Calculations on a copper dopant on a tantalum site in anosovite-type tantalum(V) nitride (8f position, CN = 6 (N), average neighbour distance 2.09 Å) with DD-RSH-CAM (remark: this method missed its lab check) yield a most positive thermodynamically stable charge state of 2 e and a lowest stable net charge of -3 e.

Calculations on a molybdenum dopant on a dysprosium site in cubic dysprosia (8a site, CN = 6 (O), d$_{avg}$ = 2.28 Å) with DD-RSH-CAM yield a most positive thermodynamically stable charge state of 3 e and a lowest stable net charge of -1 e.